{"compound": "RhSb3Zn3", "space_group": "Pm", "method": "r2SCAN+rVV10", "magnetization M [Bohr magnetons per atom]": 0.00}
{"compound": "CoMnO4", "space_group": "I41md", "method": "DFT-r2SCAN", "E_form [eV per atom]": -1.53}
{"compound": "Ag2PdS", "space_group": "Cmcm", "method": "r2SCAN+rVV10", "E_form [eV per atom]": -0.20}
{"compound": "P2Sr2Ta", "space_group": "Pmc21", "method": "DFT-r2SCAN", "average volume per atom [Å³ per atom]": 25.3}